Within DFT (PBEsol), Mo2/Si0.5Ge0.5(100)-(2×1):H (one H per surface dimer atom) (most stable isomer identified, with any surface reaction) (remark: the same calculation in r2SCAN+rVV10 missed its lab check; it reacts with the surface, and a lower structure may well be missing) is found to have a per-atom energy with the bulk metal as zero of 2.29 eV and an Eb/n relative to isolated gas-phase atoms (positive = bound) of 4.83 eV. a 2-atom Co cluster on TiN(111), with a full layer of O in the places of the next N (lowest form found, unreacted with the surface) was studied in r²SCAN+rVV10 (remark: this method missed its lab check; its magnetic state differs between methods; an idealized termination; the reference is hcp Co, though this method puts fcc lower), where its per-atom energy with the bulk metal as zero equals 2.21 eV.